{"formula": "ordered PbCdS₀.₅Se₁.₅", "sg": "No. 160", "xc": "HISS+SOC", "calculated band gap [eV]": 1.23}
{"formula": "YMn₂Sn₂", "sg": "No. 139", "xc": "v2-sregTM", "remark": "not the ground state", "calculated band gap [eV]": 0.00}